{"formula": "Tb6Cs2N2Te7", "sg": "C2/m", "xc": "r2SCAN+rVV10", "bulk elastic modulus [GPa]": 37}
{"formula": "VO2(M1)", "sg": "P21/c", "xc": "time-dependent r2SCAN", "TDDFT principal electron energy-loss peak position [eV]": 28.4}
{"formula": "Tl2Li5", "sg": "R-3m", "xc": "r2SCAN meta-GGA", "calculated energy gap [eV]": 0.00}
{"formula": "Co3Fe2Mn", "sg": "P-3m1", "case": "(10-10) face", "xc": "r2SCAN meta-GGA", "surface energy γ [J/m²]": 2.82}
{"formula": "CuInTe2", "sg": "I-42d", "xc": "AMSET without the carriers' screening of phonons (r2SCAN's bands fitted to HSE06's, with spin-orbit coupling)", "AMSET thermopower at n = 10¹⁹ cm⁻³ and T = 600 K [μV/K]": -125, "polar optical phonon scattering rate of electrons in the pure crystal at 600 K [per ps]": 19.2, "relative contribution of polar optical phonons to electron scattering in the pure crystal at 600 K [%]": 91, "electrical conductivity σ calculated with AMSET for 10¹⁹ cm⁻³ electron doping at 600 K [S/cm]": 572}
{"formula": "Mg2AsN3", "sg": "Cmc21", "xc": "Boltzmann equation in r2SCAN", "r2SCAN BTE coherent share of κ_lat at 300 K [%]": 0.62, "κ_L,max/κ_L,min at 300 K (r2SCAN, BTE)": 1.24, "smallest principal value of the lattice thermal conductivity tensor at 300 K calculated with the r²SCAN functional [W m⁻¹ K⁻¹]": 39.6, "mean ratio of phonon line width to phonon frequency at 300 K (DFT-BTE, r2SCAN) [%]": 0.62, "average lattice thermal conductivity at 300 K from the Boltzmann transport equation with r2SCAN [W m⁻¹ K⁻¹]": 43.26}
{"formula": "Zr2CN", "sg": "R-3m", "xc": "optB86b-vdW", "formation energy [eV/atom]": -1.51}
{"formula": "LiMnTiO4", "sg": "Imma", "case": "gap: HSE06, wavelength: 589, thickness: 50", "xc": "r2SCAN+U with independent particles and HSE06's gap", "polarization-dependent absorption edge shift [eV]": 0.04, "optical absorption coefficient α at 589 nm [per μm]": 0.00, "photovoltaic efficiency limit for an absorber thickness of 50 nm [%]": 3.5, "high-frequency dielectric constant ε_∞ in the independent-particle approximation": 4.51}